Calculated properties

Task: estimate the r²SCAN+U result for Ni(OH)F (Pmn2₁).
Answer: maximum altermagnetic spin splitting 0.22 eV, average altermagnetic spin splitting 0.033 eV and stabilization energy of the best altermagnetic state over the best non-altermagnetic state 7.8 meV per magnetic atom

Q: What does r²SCAN+rVV10 give for KNaPdO₂ (Imm2)?
A: The formation enthalpy is -1.19 eV atom⁻¹.

Q: What does r²SCAN+rVV10 give for Al₃PS₃ (Cc)?
A: The volumetric mass density is 2.31 g/cc, the E_hull (compound itself excluded from the hull) is 25 meV atom⁻¹ and the cohesive energy per atom is 4.51 eV atom⁻¹.

Task: estimate the r2SCAN meta-GGA result for BiPO₄ (P2₁/m).
Answer: V_avg (vs. Li, lower cutoff 1.5 V) 2.72 V, lithium storage capacity with a lower cutoff voltage of 1.5 V 265 mAh/g and volumetric change when discharged against lithium to a 1.5 V cut-off 39 %

Task: estimate the r2SCAN meta-GGA result for EuNiAs (P6₃/mmc).
Answer: maximum on-site magnetic moment 6.70 μ_B, spontaneous magnetization 1.28 T, magnitude of the spin polarisation P at the Fermi energy 79 % and energy by which FM order is favored over the best competing order 14 meV per magnetic atom

Task: estimate the r2SCAN meta-GGA result for Ti₂SiB₂ (P6₃/mmc).
Answer: modulus of rigidity (G) 163 GPa and Young's modulus (Y) 380 GPa

Q: What does rev-vdW-DF2 give for GeF₄ (I-43m)?
A: The volumetric mass density is 2.97 g/cc.
As measured, GeF4 (I-43m) has a density of 3.148 g/cm³ (solid).

Task: estimate the r2SCAN meta-GGA result for BaPaNbO₆ (P6₃22).
Answer: volumetric mass density 5.98 g/cc, E_hull (compound itself excluded from the hull) 53 meV atom⁻¹ and cohesive energy per atom 6.92 eV atom⁻¹

Q: What does r²SCAN+U+rVV10 give for NiThO₃ (Pm-3m)?
A: The computed minimum direct energy gap is 1.96 eV.

Q: What does r²SCAN+rVV10 give for Ag₂ZnGeTe₄ (I-42m)?
A: The mean atomic volume is 30.1 Å³/atom.

Task: estimate the r²SCAN+rVV10 result for NiMnO2(OH)2 (C2/m).
Answer: computed minimum direct energy gap 1.43 eV

Task: estimate the HSE06, on the structure from r²SCAN+rVV10, of the electrons alone, at long wavelengths result for NaYS2 (R-3m).
Answer: HSE06 refractive index 2.153 and optical birefringence from the HSE06 hybrid functional 0.227